Computed values

r2SCAN meta-GGA gives wurtzite CdS, space group P6₃mc (No. 186), doped with Ga at 1.39% of the Cd sites (2.8×10^20 cm^-3) (neutral dopant superlattice, r2SCAN+rVV10 cell parameters of the undoped host) (remark: not checked against measurements) a mean linear lattice strain if the cell were freed of -0.023 %, a lattice strain along c if the cell were freed of 0.047 %, a lattice strain perpendicular to c if the cell were freed of -0.058 %, a linear lattice strain per dopant density of -0.82 Å³ and a calculated change in the band gap from the dopants' lattice strain alone of 0.000 eV.
r2SCAN meta-GGA predicts that hexagonal AlN (P63mc) with Pb substituting for 2.78% of the Al atoms (1.3×10²¹ cm⁻³) (periodic dopants in the neutral charge state, lattice vectors of the r2SCAN-relaxed undoped host) (remark: not checked against measurements) has a mean linear lattice strain if the cell were freed of 0.656 %, a lattice strain along c if the cell were freed of 0.852 %, a lattice strain perpendicular to c if the cell were freed of 0.558 %, a linear lattice strain per dopant density of 4.91 Å³ and a calculated change in the band gap from the dopants' lattice strain alone of -0.165 eV.
r²SCAN+rVV10 predicts that 2H-MoS2 (P63/mmc) substitutionally doped with fluorine to 3.7×10²⁰ cm⁻³ (1% of the sulfur sites) (bulk layered crystal, periodic array of neutral dopants, at the undoped r2SCAN+rVV10 lattice, site symmetry m) (remark: not checked against measurements; another form is close in energy, and other methods may prefer it) has a mean linear lattice strain if the cell were freed of -0.041 %, a lattice strain along c if the cell were freed of -0.037 %, a lattice strain perpendicular to c if the cell were freed of -0.043 %, a linear lattice strain per dopant density of -1.11 Å³ and a calculated change in the band gap from the dopants' lattice strain alone of -0.001 eV.
r2SCAN meta-GGA gives Zn2SnO4 (P4122) with a 6.25% Ti fraction on the Sn sublattice (7.7×10²⁰ cm⁻³) (periodic dopants in the neutral charge state, lattice vectors of the r2SCAN-relaxed undoped host) (remark: not checked against measurements) a mean linear lattice strain if the cell were freed of -0.135 %, a lattice strain along c if the cell were freed of -0.159 %, a lattice strain perpendicular to c if the cell were freed of -0.124 %, a linear lattice strain per dopant density of -1.76 Å³ and a calculated change in the band gap from the dopants' lattice strain alone of 0.018 eV.
r2SCAN meta-GGA gives BAs (space group F-43m) doped with 5.7×10²⁰ cm⁻³ Cd occupying 1.56% of the B sublattice (periodic dopants in the neutral charge state, lattice vectors of the r2SCAN-relaxed undoped host) (remark: not checked against measurements) a mean linear lattice strain if the cell were freed of 0.427 %, a linear lattice strain per dopant density of 7.48 Å³ and a calculated change in the band gap from the dopants' lattice strain alone of 0.013 eV.
r2SCAN meta-GGA gives V-substituted 4H-SiC (P63mc, 2.78% of C atoms replaced, dopant density 1.3×10²¹ cm⁻³) (periodic array of neutral dopants, site beside 4 Si (hexagonal), at the undoped r2SCAN lattice, site symmetry m) (remark: not checked against measurements; another form is close in energy, and other methods may prefer it) a mean linear lattice strain if the cell were freed of 0.408 %, a lattice strain along c if the cell were freed of 0.735 %, a lattice strain perpendicular to c if the cell were freed of 0.245 %, a linear lattice strain per dopant density of 3.04 Å³ and a calculated change in the band gap from the dopants' lattice strain alone of -0.024 eV.
r2SCAN meta-GGA gives cubic SrTiO3 (Pm-3m) with Cl at 1.23% of the O positions and a dopant density of 6.2 × 10²⁰ /cm³ (periodic dopants in the neutral charge state, lattice vectors of the r2SCAN-relaxed undoped host) (remark: not checked against measurements; forms that distort the whole host were lower) a mean linear lattice strain if the cell were freed of 0.329 %, a linear lattice strain per dopant density of 5.30 Å³ and a calculated change in the band gap from the dopants' lattice strain alone of -0.022 eV.
r2SCAN meta-GGA gives the P-4m2 phase of GaAlAs2 in which tellurium substitutes for 6.25% of the arsenic atoms (1.4×10²¹ dopants per cm³) (ordered alloy host at its undoped r2SCAN lattice constants, with a periodic neutral impurity array) (remark: not checked against measurements; rough, as the carriers share unlike valleys) a mean linear lattice strain if the cell were freed of 0.628 %, a lattice strain along c if the cell were freed of 0.740 %, a lattice strain perpendicular to c if the cell were freed of 0.572 %, a linear lattice strain per dopant density of 4.59 Å³ and a calculated change in the band gap from the dopants' lattice strain alone of -0.063 eV.